Simulation summary

Compound  Space group  System  Method  Remark  Result
BN (boron nitride)  F-43m  Ca substituting for B at an intrinsic stacking fault (ISF) on (111), charge state -1  PBEsol on r2SCAN geometries  not checked against measurements  segregation energy (on the site nearest the fault plane, negative if bound, from the side of the polar fault on which the guest's energy is lower) -0.902 eV
an adatom of Ti on free-standing monolayer GaS  -  -  r2SCAN+rVV10  -  most stable charge with Fermi level in mid gap 0.00 e
amorphous SiO2 with 4.1 OH/nm²  -  tetrakis(ethylmethylamido)hafnium adsorbed on a full inhibitor layer of bis(dimethylamino)dimethylsilane (bound by SiMe2(NMe2)2 + H* → SiC4H12N* + C2H7N; 2.1 per nm²), less one molecule per cell,, 1.45 nm² supercell  rev-vdW-DF2//r2SCAN+rVV10  not checked against measurements; one patch of a glass that a learned potential made; the reference layer relaxed to a lower form; the slab has a lower form  molecular adsorption energy (negative if bound) -0.85 eV
gaseous AlMe2(CF3)  -  name: dimethyl(trifluoromethyl)aluminium  ωB97M-V//ωB97X-D3(BJ)  not checked against measurements  adiabatic electron affinity 0.53 eV; anion vertical detachment energy 1.40 eV
a-Si3N4 slab terminated by NH2 (4.3 nm⁻²) and NH (4.3 nm⁻²)  -  (diisopropylamino)silane adsorbed, 1.16 nm² supercell  r2SCAN+rVV10  not checked against measurements; one patch of a glass that a learned potential made; the slab has a lower form  molecular adsorption energy (negative if bound) -0.68 eV
ligand-exchange pathway from MoO2F2 + Zn(C2H5)2 to MoO2(C2H5)F + Zn(C2H5)F in the gas phase  -  -  PW6B95-D3(BJ)//ωB97X-D3(BJ)  not checked against measurements; the saddle lies below the separated products; a lower saddle may exist  activation enthalpy at 298 K (from separated reactants, singlet path) -12.5 kJ/mol
exit-channel complex of the gas-phase MoOCl4 + AlH3 → MoH(O)Cl3 + AlH2Cl ligand exchange  -  singlet state  r2SCAN-D4//ωB97X-D3(BJ) (ωB97X-V for some structures)  not checked against measurements  enthalpy at 298 K relative to the separated reactants -185.2 kJ/mol
one Rh atom on a free-standing octahedral (1T) HfSe2 monolayer missing one Se atom from its upper face  -  at the top of the penetration barrier  r2SCAN+rVV10  -  height above the sheet's mid-plane 0.23 Å; Bader charge of Rh -0.59 e; shortest Rh-Hf distance 2.50 Å; shortest Rh-Se distance 2.77 Å; deformation energy of the sheet 0.42 eV